DFT results

compound & space group & system & theory & remark & result \\
\hline
β-silicon nitride & P6$_{3}$/m & $\mathrm{Hg_{Si}}$, net spin 1 μB at charge -3 and 0 μB at charge -4 & DFT-HSE06 & it has rearranged away from the named sites; one charge is never the lowest (negative U); an unsure charge correction; such barriers missed their lab check, and real ones can be far lower & E$_{b}$,n (classical, CC diagram, q = -3 before capture) 0.00 eV; Marcus barrier for conduction-band electron capture by the -3 charge state 0.00 eV \\
wurtzite-structure GaN with 25% of its cation sites occupied by Sc & - & (0001) film at 0% biaxial strain, one quasi-random Ga36Sc12N48 cell & HSE06 on r²SCAN+rVV10 geometries & this method missed its lab check & calculated VBM–CBM gap (counting any defect levels) 3.7 eV \\
SiI3N(CH3)2 adsorbed on Si-terminated C54-TiSi2(111) & - & - & optB88-vdW//rev-vdW-DF2 & the same calculation in rev-vdW-DF2 missed its lab check & adsorption energy E$_{ads}$ (negative = bound) -1.01 eV; formation energy against CH$_{4}$(g), NH$_{3}$(g), SiH$_{4}$(g), HI(g) and H$_{2}$(g) -1.77 eV \\
Rh(111) with 1.0 F per nm² on its terrace & - & etch step *RhF2 + *F → RhF3(g) (the Rh is an adatom, and takes F from the terrace), 0.99 nm² cell & transition-state theory on rev-vdW-DF2//r²SCAN+rVV10 & not checked against measurements; a higher saddle may lie on the way; its electronic state is in doubt; r2SCAN+rVV10's magnetism here may be an artefact; the products lie above the transition state & log10 of the rate constant for crossing the barrier (in s⁻¹) at 25 °C 5.8; log10 of the rate constant for crossing the barrier (in s⁻¹) at 250 °C 8.9; log10 of the rate constant for crossing the barrier (in s⁻¹) at 600 °C 10.6 \\
isolated Ca⁰–Ag⁰ atom pair & - & lowest electronic state found, spin-unrestricted & scalar-relativistic r²SCAN & - & ⟨S²⟩ at 0.25 Å 0.76; ⟨S²⟩ at 0.3 Å 0.76; ⟨S²⟩ at 0.35 Å 0.75; ⟨S²⟩ at 0.4 Å 0.75; ⟨S²⟩ at 0.45 Å 0.75; ⟨S²⟩ at 0.5 Å 3.76 \\
SiO2 on Si(001) (model 3) & - & Si dangling bond (backed by two Si and one O) (charge 0; spin moment 1 μB; 0.8 Å into the Si from the interface; nearest its centre are Si at 0.0 Å, O at 1.6 Å and Si at 2.3 Å) in a stack & PBEsol on HSE06 geometries & atoms' shifts narrowly missed their lab check; one small model of the interface & initial-state O 1s XPS shift produced by the defect at a single atomic site 3.7 Å from its center 0.02 eV; mean initial-state Si 2p core-level shift (CLS) in binding energy due to the defect for 3 atoms at 3.8 Å from its centre (lower in value of 2 inequivalent sets there) -0.02 eV; defect-induced ΔE$_{B}$(Si 2p) (initial state, averaged over 2 atoms 3.8 Å from the defect center, higher of 2 distinct values there) 0.04 eV; initial-state O 1s XPS shift produced by the defect at a single atomic site 3.8 Å from its center 0.02 eV; initial-state ΔBE(Si 2p) due to the defect (avg. of 2 atoms, 3.9 Å from defect center) 0.01 eV; initial-state O 1s XPS shift produced by the defect at a single atomic site 3.9 Å from its center -0.04 eV \\
Zr$_{4}$Al$_{3}$ intermetallic & P6/mmm & stoichiometric crystal & PBEsol + transition-state theory with r²SCAN vibrations & the same calculation in r2SCAN missed its lab check on diffusion in compounds; leaves out a mechanism that could be faster; a lower path may exist & Arrhenius activation energy of the c-axis mass-transport diffusion coefficient of complete formula units (not a tracer coefficient) at 300 °C 5.07 eV; lg(D$_{∥c}$/(cm²/s)) for net, non-tracer transport of complete formula units, T = 100 °C -66.2; lg(D$_{∥c}$/(cm²/s)) for net, non-tracer transport of complete formula units, T = 300 °C -42.3; lg(D$_{∥c}$/(cm²/s)) for net, non-tracer transport of complete formula units, T = 400 °C -35.7 \\
cubic indium(III) oxide & - & $\mathrm{Ir_{In}}$, on the 8a site with 6 O neighbours at a mean 2.18 Å, with the pure elements as reservoirs & rev-vdW-DF2 with HSE06 band edges & a lower state may be missing; not checked against measurements & defect formation energy at mid-gap 1.64 eV; favoured charge state with the Fermi energy at the middle of the band gap 2 e \\
the aqueous half-reaction [SnCl(OH)3(H2O)2] + 2 H⁺ + 2 e⁻ ⇌ [SnCl(OH)(H2O)2] + 2 H2O & - & - & r²SCAN-D4/SMD//B3LYP-D4 with no outer waters & the same calculation in ωB97M-V/SMD missed its lab check; the method's mean absolute error on like measurements is 0.26 V & standard reduction potential E° versus the standard hydrogen electrode 0.23 V \\
the gas-phase dissociation InEt → In + C2H5 & - & - & ωB97M-V//ωB97X-D3(BJ) & not checked against measurements & bond dissociation energy at 0 K 1.93 eV \\
O_i in a-InGaZnO$_{4}$ & - & at a site where it rests at charge 0 as a peroxide ion, with O bonded to Ga at 1.88 Å, Zn at 2.07 Å, and O bonded to Zn at 2.00 Å, Zn at 2.22 Å & HISS & a learned potential made the glass; not checked against measurements, and a related check on crystals missed; a single hole may be bound too weakly; one site in one model; includes a lasting rearrangement of the glass & effective electron correlation energy (U) -1.02 eV \\
polar orthorhombic HfO$_{2}$ (space group Pca2_1) with 12.5% of the cations replaced by Y and 12.5% by Nb & - & stress-free, one quasi-random Hf24Y4Nb4O64 cell & DFT (LDA) & not checked against measurements & ε$_{∞}$ (mean) 5.34 \\
magnesium at the coincidence-lattice interface of rhodium (111) with the aluminum-terminated (0001) face of α-phase Al$_{2}$O$_{3}$ & - & substituting on the most compressed Rh site, one solute atom per 0.75 nm², matched at 3:1 surface cells, rotated by 30°, Al2O3 strained by -2.2% and -2.2% & DFT-r2SCAN & not checked against measurements; an idealized interface, with no sites tried inside the Al2O3; the cell's two interfaces act on each other across the thin layer; a lower structure may exist; a lower, rearranged form isn't counted; the host has moments that may be an artifact & solute binding energy relative to a substitutional site in bulk Rh, negative if bound -0.42 eV \\
the reaction AlH(N(CH3)3)* → AlH* + N(CH3)3* on Ir(111) & - & - & RPBE//rev-vdW-DF2 & a bond is so stretched that an adsorbate may be little more than its pieces; the barrier may be far too high, as the path may not begin at the reactant's lowest pose & transition-state energy relative to the adsorbed reactant 1.25 eV \\
an isolated pair of neutral Zn and Ba atoms & - & lowest electronic state found, head-on collision, by centre-of-mass energy & scalar-relativistic CCSD(T) & not checked against measurements & distance of closest approach r$_{0}$ at E = 1 eV 2.795 Å; distance of closest approach r$_{0}$ at E = 3 eV 2.270 Å; distance of closest approach r$_{0}$ at E = 10 eV 1.794 Å; distance of closest approach r$_{0}$ at E = 30 eV 1.455 Å; distance of closest approach r$_{0}$ at E = 100 eV 1.135 Å; distance of closest approach r$_{0}$ at E = 300 eV 0.889 Å \\
otherwise H-covered GaN(0001) & - & reaction InCH3(g) + NH2* → NH(InH(CH3))* (insertion in a surface bond) at a surface Ga atom, H on three top atoms in four, a neighbouring Ga bears H, 1.05 nm² cell & rev-vdW-DF2//r²SCAN+rVV10 & not checked against measurements; the surface rearranged as it relaxed & activation barrier relative to the adsorbed state 2.90 eV; relative energy of the transition state (zero = separated reactants) 0.57 eV; activation energy of the reverse reaction 1.67 eV \\
NiSi2 & Fm-3m & S on Ni's site & RPBE & not checked against measurements & defect relaxation volume 12.9 Å3; dE_f/dε for biaxial strain in the (001) plane, tension positive -64 meV/%; strain derivative of the defect formation energy under uniaxial tension along [100] -19 meV/% \\
BPSG (Si$_{28}$B$_{6}$P$_{4}$O$_{75}$ model, Si:B:P = 14:3:2) & - & reaction Si-O + H2 → Si-H + H-O of one molecule with one Si-O bond, lowest found in a search over such bonds & PBE0-D3(BJ) on r²SCAN+rVV10 geometries & the same calculation in r2SCAN+rVV10 missed its lab check on reaction energies; the glass is a bond-switching model; includes a lasting rearrangement of the glass & energy of the product minus that of the free molecule plus the empty glass 0.40 eV \\
wurtzite AlN with Mg on 16.7% of the cation sites and Ta on 8.33% of the cation sites & - & (0001) film at 0% biaxial strain, one quasi-random Al36Mg8Ta4N48 cell, single domain & DFT-PBEsol & the same calculation in r2SCAN+rVV10 missed its lab check & effective piezoelectric coefficient d$_{33}$,f of a clamped film along the film normal 7.31 pm/V \\
otherwise bare β2(2×4)-reconstructed GaAs(001) surface & - & reaction C2H5* → C2H5(g) (desorption of a radical) at a surface As atom, a neighbouring As bears nothing, the dimer is a top one, 2.55 nm² cell & HSE06-D3(BJ)//r²SCAN+rVV10 & not checked against measurements & desorption energy 1.47 eV \\
aqueous-phase silicon–oxygen bond cleavage by OH⁻ in hydrogen silsesquioxane modeled as the SiH$_{3}$–OSiH$_{3}$ cluster & - & 3 further explicit waters, etchant at 1 mol/L, associative path & LC-ωPBE-D3(BJ)/SMD//B3LYP-D4 & this method missed its lab check; rough, as its top isn't a saddle & ΔG‡(25 °C, largest rise from reactants or any earlier minimum) 38.6 kJ mol⁻¹; log10 of the reaction rate per bond in 1/s from the Eyring equation at 25 °C with 1 M etchant 6.0 \\
P_Al at the Σ3 (112)[1-10] STGB in CsCl-type IrAl & - & one solute atom per 0.88 nm² & DFT-PBEsol & not checked against measurements & Rice-Wang change in work of separation per solute atom, solute at its most stable site on either fracture surface (negative if embrittling) -2.06 eV \\
amorphous In-Ga-Zn oxide (In:Ga:Zn = 1:3:2) & - & In atom (bonded to 6 O; 2.70 Å from the defect) at an O vacancy holding two H (charge +2; as one H on metal and a hydroxyl; the missing O was bonded to 2 Ga and 1 Zn; nearest metals Ga at 1.7 Å, Zn at 1.9 Å, Ga at 2.5 Å, Ga at 3.1 Å and In at 3.5 Å) & LAK on r²SCAN geometries & such values missed their lab check, which had only other elements; a learned potential made the glass & ¹¹⁵In quadrupolar coupling constant C_Q 269 MHz \\
the gas-phase dissociation SiF(SH)⁺ → Si(SH) + F⁺ & - & - & ωB97M-V//ωB97X-D3(BJ) & not checked against measurements & dissociation energy at 0 K 14.22 eV \\